Relaxed structures from a DFT study of these cases:
- MoO2Cl2 adsorbed on hydroxylated hexagonal La2O3(0001), with 10.0 OH per nm²
- the reaction MoO2Cl2 → MoO2Cl* + Cl* on hydroxylated hexagonal La2O3(0001), with 10.0 OH per nm²
- the reaction O-H* + MoO2Cl2 → O-MoOCl2(OH)* on hydroxylated hexagonal La2O3(0001), with 10.0 OH per nm²

They can include metastable forms and reference structures, such as a clean host or a free molecule. Learned potentials proposed many of the starting structures, and made any amorphous part.

A slab (Cl2H12La36MoO62), relaxed in r2SCAN+rVV10 with the first 45 atoms held:
113
Lattice="11.7859 0 0 -5.893 10.2069 0 0 0 30" pbc="T T F"
O 1.963 1.134 6
O 5.892 1.134 6
O 9.82 1.134 6
O -0.001 4.536 6
O 3.927 4.536 6
O 7.856 4.536 6
O -1.966 7.938 6
O 1.963 7.938 6
O 5.892 7.938 6
La -0.001 2.267 6.603
La 3.928 2.267 6.603
La 7.856 2.267 6.603
La -1.965 5.67 6.603
La 1.963 5.67 6.603
La 5.892 5.67 6.603
La -3.93 9.072 6.603
La -0.001 9.072 6.603
La 3.928 9.072 6.603
O 3.926 0 8.106
O 7.855 0 8.106
O 11.784 0 8.106
O 1.962 3.402 8.106
O 5.891 3.402 8.106
O 9.82 3.402 8.106
O -0.002 6.805 8.106
O 3.926 6.805 8.106
O 7.855 6.805 8.106
La 1.96 1.131 9.585
La 5.888 1.131 9.585
La 9.817 1.131 9.585
La -0.005 4.533 9.585
La 3.924 4.533 9.585
La 7.853 4.533 9.585
La -1.969 7.936 9.585
La 1.96 7.936 9.585
La 5.888 7.936 9.585
O -0.004 2.265 10.241
O 3.924 2.265 10.241
O 7.853 2.265 10.241
O -1.968 5.668 10.241
O 1.96 5.668 10.241
O 5.889 5.668 10.241
O -3.933 9.07 10.241
O -0.004 9.07 10.241
O 3.924 9.07 10.241
O 5.899 1.043 12.024
O 9.887 1.173 12.037
O 5.877 7.947 11.952
O 1.9 1.166 12.052
O 3.976 4.559 12.074
O 7.79 4.574 12.098
O -1.934 7.906 12.118
O 1.909 7.889 12.134
O 0.011 4.552 12.263
La 3.921 2.217 12.682
La 7.881 2.228 12.688
La -2.044 5.642 12.732
La 5.878 5.789 12.705
La -3.995 9.09 12.749
La -0.009 9.067 12.665
La 3.967 9.106 12.743
La -0.007 2.23 12.818
La 2.061 5.63 12.766
O 5.911 2.781 14.213
O 5.893 9.89 14.169
O 9.297 3.254 14.318
O -4.081 7.147 14.255
O 3.971 7.241 14.297
O 8.114 0.251 14.434
O 2.586 3.198 14.368
O 3.7 0.22 14.462
H 5.845 3.677 14.637
O 0.024 8.7 15.046
O 5.808 5.205 15.146
O -1.688 5.906 15.094
O 1.673 5.764 15.158
O -0.003 2.363 15.388
La 5.899 0.797 15.69
La 8.018 4.772 15.706
La 5.87 7.809 15.714
La 2.052 1.392 15.834
La 9.755 1.358 15.817
La 3.706 4.608 15.939
La 2.076 7.921 15.892
La -2.042 8.027 15.967
La -0.073 4.631 16.165
O 4.114 9.289 16.634
O 7.639 2.278 16.723
O 4.287 2.329 16.779
O -4.241 9.434 16.806
O -3.884 6.77 17.167
O 3.858 6.595 17.266
O -0.054 6.842 17.284
O 1.809 3.56 17.378
O -2.224 3.862 17.497
H 4.063 9.385 17.595
O -1.192 9.712 17.574
H 4.49 2.312 17.723
H -4.149 9.007 17.664
O 1.3 9.526 17.726
H 0.306 9.549 17.949
O 6.712 4.395 18.034
H 7.73 6.352 18.019
H 3.947 6.693 18.218
H -0.031 7.142 18.197
H 1.989 3.479 18.318
H 1.812 10.074 18.349
H -1.628 10.196 18.279
H -1.921 4.148 18.37
Mo 7.532 2.927 18.459
Cl 9.422 1.079 18.896
O 6.325 1.921 19.122
Cl 8.576 3.872 20.368

A slab (Cl2H12La36MoO62), relaxed in r2SCAN+rVV10 with the first 45 atoms held:
113
Lattice="11.7859 0 0 -5.893 10.2069 0 0 0 30" pbc="T T F"
O 1.963 1.134 6
O 5.892 1.134 6
O 9.82 1.134 6
O -0.001 4.536 6
O 3.927 4.536 6
O 7.856 4.536 6
O -1.966 7.938 6
O 1.963 7.938 6
O 5.892 7.938 6
La -0.001 2.267 6.603
La 3.928 2.267 6.603
La 7.856 2.267 6.603
La -1.965 5.67 6.603
La 1.963 5.67 6.603
La 5.892 5.67 6.603
La -3.93 9.072 6.603
La -0.001 9.072 6.603
La 3.928 9.072 6.603
O 3.926 0 8.106
O 7.855 0 8.106
O 11.784 0 8.106
O 1.962 3.402 8.106
O 5.891 3.402 8.106
O 9.82 3.402 8.106
O -0.002 6.805 8.106
O 3.926 6.805 8.106
O 7.855 6.805 8.106
La 1.96 1.131 9.585
La 5.888 1.131 9.585
La 9.817 1.131 9.585
La -0.005 4.533 9.585
La 3.924 4.533 9.585
La 7.853 4.533 9.585
La -1.969 7.936 9.585
La 1.96 7.936 9.585
La 5.888 7.936 9.585
O -0.004 2.265 10.241
O 3.924 2.265 10.241
O 7.853 2.265 10.241
O -1.968 5.668 10.241
O 1.96 5.668 10.241
O 5.889 5.668 10.241
O -3.933 9.07 10.241
O -0.004 9.07 10.241
O 3.924 9.07 10.241
O 1.885 1.148 12.049
O 5.875 1.055 12.027
O 9.886 1.186 12.045
O 5.881 7.933 11.957
O 3.959 4.564 12.116
O 7.777 4.567 12.063
O -1.9 7.869 12.089
O 1.949 7.925 12.12
O 0.015 4.564 12.302
La 3.885 2.208 12.696
La 7.854 2.233 12.691
La -2.074 5.636 12.75
La 5.889 5.775 12.721
La -3.936 9.042 12.725
La -0.01 9.072 12.658
La 3.996 9.118 12.743
La -0.007 2.249 12.799
La 2.061 5.675 12.773
O 5.799 2.802 14.225
O -4.015 7.045 14.247
O -5.669 9.832 14.231
O 4.027 7.322 14.292
O 3.694 0.076 14.376
O 8.1 0.343 14.415
O 2.497 3.123 14.419
O 9.167 3.291 14.361
H 5.893 3.686 14.667
O 0.117 8.645 15
O -1.586 5.885 15.101
O 5.833 5.198 15.22
O 1.816 5.762 15.168
O -0.138 2.337 15.332
La 1.811 1.102 15.647
La 5.955 0.771 15.67
La 5.912 7.767 15.72
La 8.078 4.775 15.811
La 3.749 4.493 15.917
La 9.559 1.466 15.967
La -1.915 8.019 15.981
La 2.154 7.96 15.951
La 0.011 4.604 16.07
O 7.259 2.606 16.71
O 4.436 9.474 16.699
O -4.095 9.221 16.811
O 3.649 2.222 17.073
O 3.952 6.65 17.174
O -1.928 3.665 17.345
O 0.062 6.892 17.264
O 1.793 10.034 17.288
H 4.051 1.393 17.414
O -3.738 6.625 17.366
O -1.169 9.934 17.423
H 4.084 9.33 17.585
H 7.266 2.49 17.667
O 1.892 4.115 17.717
H -4.024 8.772 17.66
H 4.049 6.44 18.109
H 1.208 9.992 18.052
O 1.15 1.667 18.213
H 0.101 6.976 18.222
H -2.024 3.685 18.301
H 8.043 6.442 18.31
H -1.45 9.986 18.347
H 1.18 0.828 18.69
Mo 2.467 2.961 18.923
Cl 4.569 4.093 19.216
Cl 3.42 0.964 19.98
O 1.77 3.483 20.355

A slab (Cl2H12La36MoO62), relaxed in r2SCAN+rVV10 with the first 45 atoms held:
113
Lattice="11.7859 0 0 -5.893 10.2069 0 0 0 30" pbc="T T F"
O 1.963 1.134 6
O 5.892 1.134 6
O 9.82 1.134 6
O -0.001 4.536 6
O 3.927 4.536 6
O 7.856 4.536 6
O -1.966 7.938 6
O 1.963 7.938 6
O 5.892 7.938 6
La -0.001 2.267 6.603
La 3.928 2.267 6.603
La 7.856 2.267 6.603
La -1.965 5.67 6.603
La 1.963 5.67 6.603
La 5.892 5.67 6.603
La -3.93 9.072 6.603
La -0.001 9.072 6.603
La 3.928 9.072 6.603
O 3.926 0 8.106
O 7.855 0 8.106
O 11.784 0 8.106
O 1.962 3.402 8.106
O 5.891 3.402 8.106
O 9.82 3.402 8.106
O -0.002 6.805 8.106
O 3.926 6.805 8.106
O 7.855 6.805 8.106
La 1.96 1.131 9.585
La 5.888 1.131 9.585
La 9.817 1.131 9.585
La -0.005 4.533 9.585
La 3.924 4.533 9.585
La 7.853 4.533 9.585
La -1.969 7.936 9.585
La 1.96 7.936 9.585
La 5.888 7.936 9.585
O -0.004 2.265 10.241
O 3.924 2.265 10.241
O 7.853 2.265 10.241
O -1.968 5.668 10.241
O 1.96 5.668 10.241
O 5.889 5.668 10.241
O -3.933 9.07 10.241
O -0.004 9.07 10.241
O 3.924 9.07 10.241
O 5.891 1.099 11.968
O 9.908 1.116 12.029
O 7.768 4.513 12.002
O 1.872 1.08 12.081
O 3.962 4.542 12.075
O 1.934 7.934 12.098
O 5.887 8.032 12.052
O -1.915 7.928 12.176
O 0.039 4.588 12.353
La 3.905 2.215 12.718
La 7.866 2.225 12.672
La -0.003 2.29 12.699
La -2.117 5.616 12.728
La -3.899 9.018 12.746
La 3.861 9.053 12.71
La 0.01 9.158 12.704
La 2.121 5.675 12.799
La 5.893 5.759 12.757
O 7.786 6.704 14.034
O 4.006 7.103 14.13
O 5.889 2.825 14.199
O 3.933 0.263 14.294
O 8.059 0.264 14.278
O 9.382 3.325 14.26
O 2.379 3.211 14.367
H 5.873 3.656 14.747
O 0.078 8.635 15.038
O -0.089 1.83 15.064
O -1.536 5.916 15.085
O 1.707 5.806 15.228
O -4.37 9.222 15.178
O 5.812 5.135 15.396
La 0.002 4.289 15.604
La -2.138 8.065 15.599
La 5.876 0.802 15.798
La 2.011 1.188 15.842
La 8.155 4.728 15.788
La 9.526 1.401 15.894
La 5.94 7.515 15.865
La 2.15 8.001 15.884
La 3.604 4.538 16.015
O 4.338 9.297 16.058
O 7.383 2.601 16.708
O 4.174 2.272 16.83
H 4.54 9.431 17.003
O -1.791 3.729 17.149
O -3.736 6.773 17.065
O 1.61 3.499 17.241
O 1.836 10.076 17.205
O 3.806 6.617 17.255
O -1.336 9.563 17.359
H 3.942 2.079 17.746
H 7.495 2.465 17.655
O 0.208 7.461 17.721
H -0.329 8.307 17.79
H -1.6 3.417 18.04
H -3.653 6.946 18.014
H 1.439 3.174 18.13
H 4.083 6.928 18.124
H -1.929 9.831 18.072
H 1.849 10.079 18.166
O 2.038 0.499 18.302
O 5.933 8.409 18.319
Cl 10.863 1.076 18.501
H 0.174 7.044 18.587
Mo -4.849 9.55 19.221
Cl -3.128 8.096 19.881
O -5.389 10.01 20.758

A slab (Cl2H12La36MoO62), relaxed in r2SCAN+rVV10 with the first 45 atoms held:
113
Lattice="11.7859 0 0 -5.893 10.2069 0 0 0 30" pbc="T T F"
O 1.963 1.134 6
O 5.892 1.134 6
O 9.82 1.134 6
O -0.001 4.536 6
O 3.927 4.536 6
O 7.856 4.536 6
O -1.966 7.938 6
O 1.963 7.938 6
O 5.892 7.938 6
La -0.001 2.267 6.603
La 3.928 2.267 6.603
La 7.856 2.267 6.603
La -1.965 5.67 6.603
La 1.963 5.67 6.603
La 5.892 5.67 6.603
La -3.93 9.072 6.603
La -0.001 9.072 6.603
La 3.928 9.072 6.603
O 3.926 0 8.106
O 7.855 0 8.106
O 11.784 0 8.106
O 1.962 3.402 8.106
O 5.891 3.402 8.106
O 9.82 3.402 8.106
O -0.002 6.805 8.106
O 3.926 6.805 8.106
O 7.855 6.805 8.106
La 1.96 1.131 9.585
La 5.888 1.131 9.585
La 9.817 1.131 9.585
La -0.005 4.533 9.585
La 3.924 4.533 9.585
La 7.853 4.533 9.585
La -1.969 7.936 9.585
La 1.96 7.936 9.585
La 5.888 7.936 9.585
O -0.004 2.265 10.241
O 3.924 2.265 10.241
O 7.853 2.265 10.241
O -1.968 5.668 10.241
O 1.96 5.668 10.241
O 5.889 5.668 10.241
O -3.933 9.07 10.241
O -0.004 9.07 10.241
O 3.924 9.07 10.241
O 5.876 1.048 12.021
O 9.878 1.178 12.042
O 5.889 7.936 11.96
O 1.881 1.158 12.053
O 3.962 4.571 12.109
O 7.786 4.574 12.072
O -1.898 7.864 12.09
O 1.948 7.916 12.133
O 0.006 4.572 12.257
La 3.894 2.21 12.684
La 7.848 2.229 12.686
La 5.886 5.777 12.718
La -3.93 9.046 12.716
La -0.01 9.067 12.661
La 3.999 9.109 12.747
La -0.024 2.266 12.777
La -2.066 5.636 12.777
La 2.051 5.661 12.777
O 5.794 2.786 14.232
O -5.677 9.867 14.214
O -3.973 7.089 14.273
O 4.043 7.28 14.279
O 3.69 0.103 14.353
O 8.095 0.305 14.418
O 2.523 3.157 14.393
O 9.141 3.26 14.353
H 5.905 3.673 14.663
O 0.083 8.636 15.012
O 5.857 5.196 15.204
O -1.569 5.837 15.164
O 1.791 5.765 15.188
O -0.135 2.407 15.298
La 1.793 1.127 15.556
La 5.959 0.751 15.664
La 5.943 7.758 15.738
La 8.085 4.745 15.838
La 9.586 1.468 15.943
La 3.755 4.532 15.878
La 2.159 7.973 15.927
La -1.947 8 16.013
La 0.042 4.614 16.219
O 7.269 2.564 16.701
O 4.423 9.46 16.653
O -4.075 9.245 16.761
O 3.568 2.214 17.101
O 3.968 6.676 17.154
H 3.984 1.349 17.347
O 7.975 6.583 17.325
O 0.053 6.926 17.317
O 1.77 10 17.298
O -1.959 3.639 17.356
O -1.226 9.987 17.446
H 4.107 9.328 17.555
H 7.29 2.45 17.658
H -4.103 9.391 17.713
O 2.056 4.21 17.83
H 4.06 6.449 18.086
H 1.177 9.952 18.056
H -2.025 3.584 18.313
H 7.89 6.729 18.27
H 0.12 7.065 18.267
H -1.493 10.116 18.366
Cl 0.712 1.668 18.47
Mo 2.751 3.028 18.967
Cl 4.868 4.152 19.049
O 3.509 1.3 19.542
H 3.348 1.158 20.482
O 2.229 3.49 20.499

A slab (Cl2H12La36MoO62), relaxed in r2SCAN+rVV10 with the first 45 atoms held:
113
Lattice="11.7859 0 0 -5.893 10.2069 0 0 0 30" pbc="T T F"
O 1.963 1.134 6
O 5.892 1.134 6
O 9.82 1.134 6
O -0.001 4.536 6
O 3.927 4.536 6
O 7.856 4.536 6
O -1.966 7.938 6
O 1.963 7.938 6
O 5.892 7.938 6
La -0.001 2.267 6.603
La 3.928 2.267 6.603
La 7.856 2.267 6.603
La -1.965 5.67 6.603
La 1.963 5.67 6.603
La 5.892 5.67 6.603
La -3.93 9.072 6.603
La -0.001 9.072 6.603
La 3.928 9.072 6.603
O 3.926 0 8.106
O 7.855 0 8.106
O 11.784 0 8.106
O 1.962 3.402 8.106
O 5.891 3.402 8.106
O 9.82 3.402 8.106
O -0.002 6.805 8.106
O 3.926 6.805 8.106
O 7.855 6.805 8.106
La 1.96 1.131 9.585
La 5.888 1.131 9.585
La 9.817 1.131 9.585
La -0.005 4.533 9.585
La 3.924 4.533 9.585
La 7.853 4.533 9.585
La -1.969 7.936 9.585
La 1.96 7.936 9.585
La 5.888 7.936 9.585
O -0.004 2.265 10.241
O 3.924 2.265 10.241
O 7.853 2.265 10.241
O -1.968 5.668 10.241
O 1.96 5.668 10.241
O 5.889 5.668 10.241
O -3.933 9.07 10.241
O -0.004 9.07 10.241
O 3.924 9.07 10.241
O 5.901 1.024 12.035
O 1.893 1.163 12.035
O 9.876 1.169 12.042
O 5.893 7.947 11.965
O 3.996 4.569 12.079
O 7.797 4.56 12.085
O -1.942 7.895 12.134
O 1.92 7.895 12.136
O -0.016 4.582 12.233
La 3.912 2.213 12.677
La 7.866 2.219 12.675
La 2.054 5.627 12.742
La 5.894 5.785 12.722
La -0.012 9.047 12.668
La 0 2.267 12.768
La -2.072 5.64 12.772
La -3.985 9.102 12.757
La 3.977 9.099 12.767
O 5.889 2.779 14.209
O 2.544 3.242 14.288
O -4.059 7.212 14.282
O 4.047 7.206 14.291
O 5.854 9.897 14.274
O 3.659 0.233 14.427
O 9.198 3.191 14.35
O 8.192 0.143 14.515
H 5.905 3.675 14.65
O 1.679 5.868 15.107
O -0.001 8.694 15.051
O 0.003 2.466 15.209
O 5.912 5.17 15.211
O -1.733 5.818 15.159
La 5.869 0.808 15.689
La 5.928 7.744 15.729
La 1.978 1.39 15.791
La 9.832 1.404 15.784
La 3.709 4.63 15.816
La 8.075 4.593 15.911
La 2.063 7.963 15.908
La -2.066 7.979 15.973
La 0 4.657 16.202
O 4.243 2.32 16.712
O -4.105 9.325 16.7
O 7.543 2.253 16.763
O 4.203 9.367 17.048
O 3.942 6.607 17.14
O 7.86 6.589 17.243
O -1.931 3.636 17.345
O 1.972 3.71 17.328
O 0.037 6.903 17.278
O -1.242 9.7 17.592
H 7.741 2.218 17.706
H 4.137 2.368 17.667
H -4.271 9.306 17.653
O 1.198 9.647 17.733
H 0.181 9.59 17.934
H 3.829 6.77 18.086
H -1.807 3.255 18.221
H 1.839 3.416 18.234
H 7.736 6.771 18.18
H 0.073 7.172 18.2
H -1.82 10.099 18.246
Cl 0.122 1.357 18.277
H 1.652 10.13 18.441
Mo 4.269 9.541 18.836
O 9.161 0.675 19.251
O 3.373 8.198 19.386
Cl 6.269 8.73 19.805

A slab (Cl2H12La36MoO62), relaxed in r2SCAN+rVV10 with the first 45 atoms held:
113
Lattice="11.7859 0 0 -5.893 10.2069 0 0 0 30" pbc="T T F"
O 1.963 1.134 6
O 5.892 1.134 6
O 9.82 1.134 6
O -0.001 4.536 6
O 3.927 4.536 6
O 7.856 4.536 6
O -1.966 7.938 6
O 1.963 7.938 6
O 5.892 7.938 6
La -0.001 2.267 6.603
La 3.928 2.267 6.603
La 7.856 2.267 6.603
La -1.965 5.67 6.603
La 1.963 5.67 6.603
La 5.892 5.67 6.603
La -3.93 9.072 6.603
La -0.001 9.072 6.603
La 3.928 9.072 6.603
O 3.926 0 8.106
O 7.855 0 8.106
O 11.784 0 8.106
O 1.962 3.402 8.106
O 5.891 3.402 8.106
O 9.82 3.402 8.106
O -0.002 6.805 8.106
O 3.926 6.805 8.106
O 7.855 6.805 8.106
La 1.96 1.131 9.585
La 5.888 1.131 9.585
La 9.817 1.131 9.585
La -0.005 4.533 9.585
La 3.924 4.533 9.585
La 7.853 4.533 9.585
La -1.969 7.936 9.585
La 1.96 7.936 9.585
La 5.888 7.936 9.585
O -0.004 2.265 10.241
O 3.924 2.265 10.241
O 7.853 2.265 10.241
O -1.968 5.668 10.241
O 1.96 5.668 10.241
O 5.889 5.668 10.241
O -3.933 9.07 10.241
O -0.004 9.07 10.241
O 3.924 9.07 10.241
O 5.875 1.044 12.022
O 9.875 1.18 12.043
O 5.889 7.935 11.96
O 1.883 1.157 12.055
O 3.963 4.577 12.101
O 7.785 4.574 12.068
O -1.897 7.865 12.096
O 1.946 7.913 12.139
O 0.007 4.573 12.253
La 3.894 2.22 12.676
La 7.845 2.229 12.685
La 5.889 5.776 12.718
La -3.933 9.047 12.714
La -0.007 9.065 12.666
La 4 9.11 12.747
La -0.025 2.267 12.774
La -2.065 5.633 12.772
La 2.051 5.653 12.791
O 5.793 2.798 14.216
O -5.688 9.881 14.198
O -3.975 7.087 14.267
O 4.044 7.309 14.297
O 3.712 0.104 14.356
O 8.079 0.324 14.437
O 2.505 3.187 14.359
O 9.132 3.263 14.351
H 5.902 3.682 14.655
O 0.095 8.653 15.034
O 5.856 5.201 15.199
O -1.564 5.836 15.154
O 1.8 5.785 15.211
O -0.146 2.422 15.301
La 1.789 1.15 15.536
La 5.922 0.775 15.652
La 5.94 7.758 15.736
La 8.085 4.752 15.831
La 9.582 1.476 15.939
La 3.759 4.516 15.902
La -1.956 7.989 15.989
La 2.16 7.981 15.957
La 0.053 4.618 16.231
O 7.276 2.562 16.693
O -4.038 9.254 16.71
O 4.412 9.461 16.674
O 3.684 2.113 16.944
O 3.972 6.675 17.169
H 4.077 1.303 17.328
O 7.952 6.592 17.317
O 0.044 6.939 17.337
O 1.657 9.993 17.347
O -1.953 3.645 17.36
H 4.211 9.292 17.601
O -1.261 9.883 17.584
H 7.199 2.545 17.653
O 2.06 4.012 17.731
H -4.066 9.367 17.667
H -0.428 9.589 17.979
H 4.087 6.42 18.091
H 7.55 0 18.283
H -2.055 3.612 18.315
H -3.892 6.744 18.263
H 0.091 7.006 18.296
Cl 0.746 1.511 18.465
H 3.894 0.551 18.903
Cl 4.876 4.08 18.943
Mo 2.763 2.889 18.955
O 3.541 1.266 19.496
O 2.234 3.501 20.422

A slab (H12La36O60), relaxed in r2SCAN+rVV10 with the first 45 atoms held:
108
Lattice="11.7859 0 0 -5.893 10.2069 0 0 0 30" pbc="T T F"
O 1.963 1.134 6
O 5.892 1.134 6
O 9.82 1.134 6
O -0.001 4.536 6
O 3.927 4.536 6
O 7.856 4.536 6
O -1.966 7.938 6
O 1.963 7.938 6
O 5.892 7.938 6
La -0.001 2.267 6.603
La 3.928 2.267 6.603
La 7.856 2.267 6.603
La -1.965 5.67 6.603
La 1.963 5.67 6.603
La 5.892 5.67 6.603
La -3.93 9.072 6.603
La -0.001 9.072 6.603
La 3.928 9.072 6.603
O 3.926 0 8.106
O 7.855 0 8.106
O 11.784 0 8.106
O 1.962 3.402 8.106
O 5.891 3.402 8.106
O 9.82 3.402 8.106
O -0.002 6.805 8.106
O 3.926 6.805 8.106
O 7.855 6.805 8.106
La 1.96 1.131 9.585
La 5.888 1.131 9.585
La 9.817 1.131 9.585
La -0.005 4.533 9.585
La 3.924 4.533 9.585
La 7.853 4.533 9.585
La -1.969 7.936 9.585
La 1.96 7.936 9.585
La 5.888 7.936 9.585
O -0.004 2.265 10.241
O 3.924 2.265 10.241
O 7.853 2.265 10.241
O -1.968 5.668 10.241
O 1.96 5.668 10.241
O 5.889 5.668 10.241
O -3.933 9.07 10.241
O -0.004 9.07 10.241
O 3.924 9.07 10.241
O 5.896 1.042 12.03
O 1.884 1.186 12.038
O 9.886 1.157 12.04
O 5.89 7.922 11.966
O 3.987 4.583 12.082
O 7.793 4.576 12.071
O -1.923 7.886 12.142
O 1.929 7.885 12.131
O -0.016 4.572 12.25
La 3.915 2.223 12.663
La 7.873 2.231 12.652
La 2.038 5.628 12.741
La 5.896 5.772 12.73
La 0 9.062 12.671
La -0.015 2.262 12.789
La -2.074 5.629 12.803
La -3.976 9.105 12.751
La 3.979 9.086 12.752
O 5.894 2.867 14.146
O 5.9 9.862 14.243
O 2.56 3.249 14.316
O 9.265 3.253 14.269
O 4.029 7.193 14.348
O -4.029 7.288 14.322
O 8.148 0.123 14.377
O 3.629 0.236 14.383
H 5.888 3.738 14.635
O -0.002 8.696 15.039
O 1.66 5.846 15.124
O -1.751 5.806 15.207
O 0.024 2.399 15.304
O 5.916 5.195 15.266
La 5.966 0.889 15.654
La 9.749 1.347 15.74
La 2.039 1.379 15.739
La 5.932 7.806 15.741
La 3.695 4.683 15.811
La 8.056 4.449 15.945
La 2.065 7.985 15.881
La -2.04 7.986 15.951
La -0.026 4.624 16.207
O 7.672 2.118 16.635
O 4.285 2.38 16.674
O 4.186 9.382 16.82
O -4.121 9.421 16.88
O 3.825 6.608 17.302
O 7.888 6.584 17.269
O 0.063 6.904 17.303
O -1.818 3.535 17.423
O 1.905 3.574 17.371
H 4.227 2.387 17.634
O -1.104 9.747 17.554
H 4.01 9.114 17.726
H 7.574 0.485 17.777
H -4.113 9.089 17.782
O 1.42 9.745 17.807
H 0.413 9.719 17.951
H 4.188 0.003 18.141
H 9.459 3.159 18.146
H 7.883 6.547 18.23
H 0.01 7.24 18.202
H 2.016 3.565 18.325
H 3.742 6.611 18.259

A slab (Cl2H12La36MoO62), relaxed in r2SCAN+rVV10 with the first 45 atoms held:
113
Lattice="11.7859 0 0 -5.893 10.2069 0 0 0 30" pbc="T T F"
O 1.963 1.134 6
O 5.892 1.134 6
O 9.82 1.134 6
O -0.001 4.536 6
O 3.927 4.536 6
O 7.856 4.536 6
O -1.966 7.938 6
O 1.963 7.938 6
O 5.892 7.938 6
La -0.001 2.267 6.603
La 3.928 2.267 6.603
La 7.856 2.267 6.603
La -1.965 5.67 6.603
La 1.963 5.67 6.603
La 5.892 5.67 6.603
La -3.93 9.072 6.603
La -0.001 9.072 6.603
La 3.928 9.072 6.603
O 3.926 0 8.106
O 7.855 0 8.106
O 11.784 0 8.106
O 1.962 3.402 8.106
O 5.891 3.402 8.106
O 9.82 3.402 8.106
O -0.002 6.805 8.106
O 3.926 6.805 8.106
O 7.855 6.805 8.106
La 1.96 1.131 9.585
La 5.888 1.131 9.585
La 9.817 1.131 9.585
La -0.005 4.533 9.585
La 3.924 4.533 9.585
La 7.853 4.533 9.585
La -1.969 7.936 9.585
La 1.96 7.936 9.585
La 5.888 7.936 9.585
O -0.004 2.265 10.241
O 3.924 2.265 10.241
O 7.853 2.265 10.241
O -1.968 5.668 10.241
O 1.96 5.668 10.241
O 5.889 5.668 10.241
O -3.933 9.07 10.241
O -0.004 9.07 10.241
O 3.924 9.07 10.241
O 5.874 1.04 12.035
O 1.897 1.151 12.037
O 5.881 7.944 11.958
O 9.88 1.187 12.056
O 3.967 4.573 12.093
O 7.767 4.575 12.075
O -1.91 7.877 12.097
O 1.948 7.916 12.143
O 0.019 4.552 12.278
La 3.892 2.229 12.678
La 7.849 2.23 12.707
La -2.053 5.626 12.717
La 5.88 5.788 12.728
La -3.951 9.064 12.74
La -0.009 9.056 12.658
La 4.004 9.125 12.744
La 0.004 2.233 12.812
La 2.061 5.643 12.784
O 5.825 2.8 14.223
O -5.679 9.858 14.215
O 2.464 3.161 14.346
O 9.149 3.314 14.346
O -4.049 7.085 14.286
O 4.04 7.393 14.329
O 3.705 0.134 14.404
O 8.053 0.402 14.536
H 5.848 3.698 14.658
O -1.598 5.919 15.041
O 0.079 8.675 15.024
O 5.795 5.197 15.191
O 1.836 5.79 15.171
O -0.155 2.32 15.336
La 5.822 0.771 15.632
La 1.885 1.257 15.703
La 8.069 4.865 15.705
La 5.885 7.844 15.748
La 2.147 7.955 15.943
La 9.587 1.551 16.01
La 3.727 4.498 16.016
La -1.973 8.001 15.959
La 0.026 4.622 16.097
O 4.077 2.078 16.726
O 4.193 9.451 16.699
O -4.133 9.38 16.867
O 7.123 2.64 16.968
O -1.992 3.818 17.194
O 3.92 6.644 17.209
O 0.067 6.844 17.246
O -3.84 6.726 17.281
O 1.786 3.467 17.381
O -1.114 9.598 17.6
O 1.344 9.705 17.642
H 3.936 2.175 17.674
H -4.056 8.869 17.68
H 4.147 9.467 17.664
H 0.357 9.615 17.915
H 9.578 3.69 18.126
H 4.108 6.524 18.145
H 7.957 6.337 18.164
H 0.017 7.109 18.169
H -1.655 10.107 18.207
H 7.748 0.035 18.293
H 1.827 3.377 18.337
O 5.203 4.143 18.298
Mo 6.61 3.189 18.598
Cl 9.091 1.368 19.028
O 7.744 4.312 19.189
Cl 5.769 1.636 20.066
